DFT results

(10-11) intermetallic AgHg3 surface (space group P-6m2) by r2SCAN (remark: perhaps lowered by a distortion) → surface energy 0.28 J/m2
Lu4HfO8 (space group Cmc21) by PBE0 (remark: without LO-TO splitting) → highest-frequency Γ mode without LO–TO splitting 669 1/cm
hafnium zirconium nitride (Hf4ZrN6) (space group Cmcm) by r2SCAN → bulk modulus B0 242 GPa
Bi2SbAsO8 (space group P-1) by HSE06 → computed Eg^dir 4.29 eV
Te5S (space group C2), temperature: 900, bands: hse06, carriers: electrons, doping: 19 by strained cells' stresses (r2SCAN+rVV10) → P-wave modulus M as provided to AMSET 42 GPa
MgZr2O5 (space group Cmcm) by r2SCAN → largest eigenvalue of κ_lat (r2SCAN, phonon BTE, T = 300 K) 10.37 W/(m K)
CaSc3O4 (space group R-3m) by r2SCAN → average volume per atom 11.5 Å³/atom
hafnium zirconium nitride (HfZr5N5) (space group C2/m) by r2SCAN → spread of SC gap Δ(k) over the FS, r2SCAN 63 %, ξ_clean (r²SCAN) 84 nm, clean-limit London penetration depth (r2SCAN) 59 nm, r2SCAN-calculated λ × mean-squared phonon energy 859 meV², logarithmic moment ω_log of the Eliashberg spectral function at the r2SCAN level 27.3 meV, depairing current density Jd of the defect-free crystal 34 MA/cm²
yttrium scandium oxide (Y3ScO6) (space group Ia-3) by r2SCAN0, of the electrons alone, at long wavelengths → n_max − n_min 0.000, n 1.871
(100) La6Ni6P16S surface (space group I-43m), without spin polarization by r2SCAN → surface energy 1.14 J/m2
Tl2MgNiAl14F48 (space group R3m), temperature: 300 by r2SCAN → 4ph scattering rate Γ_4ph normalised by the total rate for heat-carrying modes at 300 K (BTE with r2SCAN force constants) 9.2 %, phonon mean-free-path at a normalised accumulated thermal conductivity of 0.5 at 300 K (Peierls–Boltzmann equation, r²SCAN) 7.1 nm
anti-La2O3-type Mg3N2 by HSE06 → computed band-gap energy 2.83 eV [experiment: Mg3N2 (anti-bixbyite, Ia-3): band gap 2.8 eV]